DFT results

crystal	space group	system	measured	theory	remark	result
BaAgInP2	C2/m	(001) surface, 9.1 Å film	-	HSE12	-	calculated smallest valence-to-conduction band gap at the same k-point 1.198 eV
InGa3PAs3	#1	(010) facet, 4.0 Å film	-	optPBE-vdW	-	calculated smallest valence-to-conduction band gap at the same k-point 1.837 eV
SrMgGe	Pnma	(001) surface, 16.9 Å film	-	HISS	-	calculated smallest valence-to-conduction band gap at the same k-point 0.379 eV
AgCd2AlSe4	I-42m	(100) surface, 6.0 Å film	-	hybrid DFT (HSE06)	-	calculated smallest valence-to-conduction band gap at the same k-point 2.228 eV
barium tin telluride (BaSn2Te3)	#2	(010) facet, 7.0 Å film	-	GW (G0W0@r2SCAN)	-	calculated smallest valence-to-conduction band gap at the same k-point 1.486 eV
RbAg2Cl3	-	(010) film, about 8 Å thick (on the ordered crystal's own axes)	-	HISS	-	calculated smallest valence-to-conduction band gap at the same k-point 4.338 eV
rubidium lithium lead chloride (RbLiPbCl6)	#149	(11-20) facet, 13.2 Å film	-	hybrid DFT (HSE06)	-	calculated smallest valence-to-conduction band gap at the same k-point 1.474 eV
strontium ruthenium osmium oxide (SrRuOsO6)	#149	-	-	hybrid DFT (HSE06)	doubtful	calculated smallest valence-to-conduction band gap at the same k-point 1.062 eV; largest local magnetic moment (spin contribution) 1.467 μB
CdZn4S3Te2	#44	-	-	hybrid DFT (HSE06)	-	calculated smallest valence-to-conduction band gap at the same k-point 1.697 eV
PtSe2Br2	#12	2D sheet, 1 layer	-	evGW0@r2SCAN	-	calculated smallest valence-to-conduction band gap at the same k-point 2.323 eV
lead cadmium sulfide (Pb5CdS6)	#164	(10-10) facet, 7.1 Å film	-	HISS+SOC	-	calculated smallest valence-to-conduction band gap at the same k-point 1.554 eV
gallium aluminum nitride (GaAl4N5)	#87	(110) facet, 13.7 Å film	-	vdW-DF3-opt2	-	calculated smallest valence-to-conduction band gap at the same k-point 2.494 eV
magnesium zinc sulfide (Mg2Zn3S5)	#44	(100) facet, 7.7 Å film	-	hybrid DFT (HSE06)	-	calculated smallest valence-to-conduction band gap at the same k-point 3.919 eV
NiAs-type BaO	#194	-	BaO (NaCl type, Fm-3m): smallest direct gap = 3.98 eV (single crystal, 2 K, direct gap at X point)	hybrid DFT (HSE06)	-	calculated smallest valence-to-conduction band gap at the same k-point 3.840 eV
Ba3MgGe2	Ibam	(010) surface, 15.3 Å film	-	hybrid DFT (HSE06)	-	calculated smallest valence-to-conduction band gap at the same k-point 0.517 eV
RaZnPF	P4/nmm	-	-	hybrid DFT (HSE06)	-	calculated smallest valence-to-conduction band gap at the same k-point 1.110 eV